First-principles data

Within DFT (r2SCAN), KCuO2 [Cmcm] is found to have a shear modulus of 19 GPa and a Young's modulus of 50 GPa.
Within r²SCAN+rVV10, for its lowest face, Sc3As2Se [Immm] is found to have a surface energy of 0.84 J/m² and a work function of 3.44 eV.
MgCl2·2H2O [C2/m] was studied in hybrid DFT (HSE06), where its calculated least direct gap equals 6.96 eV.
GeSiS4 [I-4] was studied in r²SCAN+rVV10, where its density equals 2.82 g/cm³, its energy above competing phases equals -1 meV/atom and its cohesive energy equals 4.09 eV/atom.
Within hybrid DFT (HSE06), MgCd2ZnSe4 [I-4] is found to have a formation energy of -0.95 eV/atom.
GdCrB4 [Pbam] was studied in DFT (r2SCAN), where its formation energy equals -0.65 eV/atom.
Within DFT (r2SCAN), CaLa12Ni6 [Im-3] is found to have a formation energy of -0.18 eV/atom.
Within DFT (PBEsol), Ac3P2S [Immm] is found to have a formation energy of -1.73 eV/atom.
Within DFT (r2SCAN), a (110) slab of MnSiO3 [C2/c] is found to have a surface energy of 0.83 J/m2.
A (001) slab of tetragonal BaNi2As2 (slab: large) was studied in BEEF-vdW, on RPBE's structures, where its adsorption energy of S by BEEF-vdW equals -1.54 eV.
Within r²SCAN+rVV10, Hf5Co2Te2 [Cmcm] is found to have a volume of 19.9 Å³/atom.
As measured, Tm (P63/mmc) has a density of 9.332 g/cm³ (293 K). Within DFT (r2SCAN), hcp Tm [P63/mmc] is found to have a density of 9.18 g/cm³ and a states at Fermi level of 0.85 per eV per atom.
Within DFT (r2SCAN), a (112) slab of UPd2Si2 [I4/mmm] is found to have a surface energy of 1.43 J/m2.
Within B3LYP, NaBa7W8O32 [I-4] is found to have a density of 5.93 g/cm³ and an energy above competing phases of 53 meV/atom.
Within DFT (r2SCAN), NbNi6Te2 [I-4m2] is found to have a calculated band gap of 0.00 eV.
The (0001) surface of La4Ir2I [R-3m] was studied in RPBE, where its adsorption energy of whole N2 in RPBE equals -0.12 eV.